Task: estimate the r2SCAN+D3(BJ)-ATM result for a neutral vacancy on the magnesium sublattice in Ca-Mg-Zn-Al compound CaMgZn2Al2 (P-3m1, No. 164) (36-atom cell).
Answer: average DOS within approximately ±0.4 eV of the Fermi level 0.373 states/eV per atom

Task: estimate the PBE0 result for Ge substituting for S in Ga2S2Te (I41md) (1 in 16).
Answer: calculated largest energy gap near the Fermi level 3.192 eV and calculated energy gap between occupied and unoccupied states 3.192 eV

Task: estimate the DFT-r2SCAN result for the (100) surface of HfTaC2 (P4/nmm) (6.4 Å film).
Answer: E_vac − E_F 3.78 eV

Task: estimate the PET-OMAD-S (machine-learned potential) result for calcium palladium germanide (Ca2Pd6Ge3) (P-62m, No. 189).
Answer: K_0 106 GPa

Task: estimate the DFT-HSE06 result for the (10-10) surface plane of Ti-Co-Al compound Ti3Co2Al3 (P-62m, No. 189) (5.8 Å film) (remark: doubtful: it includes the strain energy of another functional's geometry).
Answer: surface formation energy 2.57 J/m^2

Task: estimate the SG4 result for magnesium tin antimonide (MgSn2Sb2) (Cmc21, No. 36).
Answer: calculated bandgap 0.00 eV

Task: estimate the DFT-HSE06 result for the (100) surface of Y8Ti (I4/mmm) (10.4 Å film) (remark: doubtful: it includes the strain energy of another functional's geometry).
Answer: surface formation energy 1.07 J/m^2

Q: What does DFT-PBEsol give for hafnium on the tantalum site (6-fold site) in Zr-Ta compound ZrTa2 (P63/mmc, No. 194) (1 in 24)?
A: The average DOS within approximately ±0.4 eV of the Fermi level is 1.349 states/eV per atom.

Task: estimate the DFT (LDA) result for Cs2WOBr2Cl3 (Fmm2, No. 42).
Answer: calculated bandgap 0.00 eV

Task: estimate the DFT-HSE06 result for the (110) surface of TaMnCo2 (Fm-3m) (8.3 Å film) (remark: doubtful: the result may owe much to the strain of another method's geometry).
Answer: E_vac − E_F 4.86 eV

Task: estimate the DFT-PBEsol result for a neutral Se vacancy (next to 2 Mn) in CsGdMnSe3 (Cmcm) (36-atom cell) (remark: not the ground state).
Answer: total magnetic moment per cell 70 μ_B and largest on-site spin moment 6.993 μ_B

Task: estimate the DFT (LDA) result for the Zr-Bi compound ZrBi (P4/nmm, No. 129).
Answer: average DOS within approximately ±0.2 eV of the Fermi level 0.587 states/eV per atom and average electron speed at the Fermi level 4.990 10⁵ m/s

Task: estimate the MACE-MPA-0 (machine-learned potential) result for magnesium gold indium germanide (Mg3Au2InGe3) (Cm, No. 8).
Answer: formation enthalpy -0.21 eV/atom

Task: estimate the DFT-r2SCAN result for an isolated sheet of WSTe.
Answer: conduction band minimum below the vacuum level 3.83 eV

Task: estimate the DFT-HSE06 result for the (11-20) surface of Sc5C (R-3m) (9.8 Å film) (remark: doubtful: it includes the strain energy of another functional's geometry).
Answer: surface formation energy 1.51 J/m^2

Q: What does DFT-HSE06 give for Ga4Al2BP7 (R3m, No. 160)?
A: The calculated largest energy gap near the Fermi level is 1.498 eV and the calculated energy gap between occupied and unoccupied states is 1.498 eV.